optB88-vdW predicts that Ti3Mo5 (Pbam) has a density of states within about 0.4 eV of the Fermi level of 0.938 states/eV per atom. GGA-PBEsol gives Ba3Ni2O6 (I4/mmm) a density of states within about 0.4 eV of the Fermi level of 0.630 states/eV per atom, a spin polarisation near the Fermi level of -0.84 % and a largest spin moment on one atom of 0.554 μB. r2SCAN meta-GGA predicts that IrPtRh4Ni2Al8 (Imm2) (uniaxially strained by -4.5% along [001]) has a density of states within about 0.4 eV of the Fermi level of 0.346 states/eV per atom and a uniaxial stress, positive in tension of -0.397 GPa. mBEEF gives Ni12AlSi3 (P4/mmm) a density of states within about 0.4 eV of the Fermi level of 0.682 states/eV per atom. OFR2 gives Fe5Co3B8 (Cm) (remark: doubtful: the average over energy may be far from the value at the Fermi level itself, and can even change the other way) a density of states within about 0.4 eV of the Fermi level of 0.607 states/eV per atom. HSE06 hybrid DFT gives TaNbW2Co8 (P3m1) (uniaxially strained by -3% along [1-100]) a density of states within about 0.4 eV of the Fermi level of 0.682 states/eV per atom, an energy relative to the unstrained cell of 13.82 meV/atom and a uniaxial stress, positive in tension of -10.65 GPa. rVV10 predicts that NbTiPt2S8 (C2/m) has a density of states within about 0.4 eV of the Fermi level of 0.339 states/eV per atom. GGA-PBEsol predicts that V2Ti3Si4 (P21/c) (+1.5% equibiaxial strain in (001), other strain components zero) has a density of states within about 0.4 eV of the Fermi level of 0.561 states/eV per atom, an energy relative to the unstrained cell of 7.755 meV/atom and a mean in-plane stress, positive in tension of 5.682 GPa. GGA-PBEsol gives Ba8InN4 (R-3m) (remark: doubtful: the average over energy may be far from the value at the Fermi level itself, and can even change the other way) a density of states within about 0.4 eV of the Fermi level of 0.598 states/eV per atom. r2SCAN+D3(BJ)-ATM gives TaSe5 (Cmcm) (pressure: 4.5 GPa) a density of states within about 0.4 eV of the Fermi level of 0.319 states/eV per atom. BLYP gives TiMoGe (Pnma) a density of states within about 0.4 eV of the Fermi level of 0.568 states/eV per atom. r2SCAN meta-GGA gives Sn2CrTe2F2 (P-4m2) (remark: not the ground state) a density of states within about 0.4 eV of the Fermi level of 0.457 states/eV per atom and a largest spin moment on one atom of 3.823 μB. TM gives Y4Ge3 (I-43d) (pressure: 1.5 GPa) (remark: doubtful: the average over energy may be far from the value at the Fermi level itself, and can even change the other way) a density of states within about 0.4 eV of the Fermi level of 0.405 states/eV per atom. GGA-PBEsol gives Fe6C3N2 (R-3m) (at 2 GPa) a density of states within about 0.4 eV of the Fermi level of 0.789 states/eV per atom. GGA-PBEsol gives Ru2Co3Si10 (R-3m) (at 7.5 GPa) a density of states within about 0.4 eV of the Fermi level of 0.375 states/eV per atom. rev-vdW-DF2 gives TaRe3S5Te3 (Pm) a density of states within about 0.4 eV of the Fermi level of 0.284 states/eV per atom. r2SCAN meta-GGA predicts that CoNiGa2 (P4/mmm) (ordered P4/mmm structure with 11% unlike-atom pairs) has a density of states within about 0.4 eV of the Fermi level of 0.473 states/eV per atom, a spin polarisation near the Fermi level of 3.49 % and a largest spin moment on one atom of 0.720 μB. TM gives In5AlNAs5 (Cm) a density of states within about 0.4 eV of the Fermi level of 0.125 states/eV per atom. r2SCAN meta-GGA predicts that C14 Laves phase TiCr2 has a density of states within about 0.4 eV of the Fermi level of 0.672 states/eV per atom. r2SCAN+rVV10 gives Ti2RuNi2Si5 (P4mm) a density of states within about 0.4 eV of the Fermi level of 0.392 states/eV per atom and an energy relative to the P4/mmm order of -4.437 meV/atom. HSE06 hybrid DFT predicts that RbRaF6 (Pm-3) (remark: doubtful: the cells may differ in a second way, such as a distortion that only some of them made, so their differences needn't come from the stated change) has a density of states within about 0.4 eV of the Fermi level of 0.757 states/eV per atom. r2SCAN meta-GGA predicts that Cu2SiTe3 (Cm) (Cm order) has a density of states within about 0.4 eV of the Fermi level of 0.314 states/eV per atom and an energy relative to the Cc order of 73.40 meV/atom. r2SCAN meta-GGA predicts that AuGa2 (Cmce) has a density of states within about 0.4 eV of the Fermi level of 0.301 states/eV per atom. r2SCAN meta-GGA gives Sn7Ge2Si5 (R3m) a density of states within about 0.4 eV of the Fermi level of 0.085 states/eV per atom. rVV10 gives C12H12Br4CuN2 (P-1) (fixed C12H12Cl4CuN2 cell) (remark: doubtful: a missing or small moment may come from starting with too little spin, or none) a density of states within about 0.4 eV of the Fermi level of 0.082 states/eV per atom. TM predicts that Co2Pt3Pd2 (C2/m) (FM) has a density of states within about 0.4 eV of the Fermi level of 1.024 states/eV per atom, a spin polarisation near the Fermi level of -38.21 % and a largest spin moment on one atom of 2.059 μB. HSE12s gives SrCu4Sn2 (I4/mcm) ((001) in-plane biaxial strain of +1.2%) a density of states within about 0.4 eV of the Fermi level of 0.251 states/eV per atom and a mean in-plane stress, positive in tension of 1.660 GPa. GGA-PBEsol gives NiPtCu6 (P4/nmm) a density of states within about 0.4 eV of the Fermi level of 0.421 states/eV per atom. r2SCAN meta-GGA gives Ru6Al4CuNi (P3m1) (fixed Ru6Co4CuNi cell) a density of states within about 0.4 eV of the Fermi level of 0.618 states/eV per atom. LDA (VWN) predicts that In3Ga3PSb5 (Pmm2) has a density of states within about 0.4 eV of the Fermi level of 0.404 states/eV per atom. vdW-DF3-opt2 predicts that BaPbTiNbO6 (I4/mmm) (at 1.5 GPa) has a density of states within about 0.4 eV of the Fermi level of 0.239 states/eV per atom. r2SCAN meta-GGA predicts that Ti3Ni2AgAl15 (Cm) has a density of states within about 0.4 eV of the Fermi level of 0.471 states/eV per atom.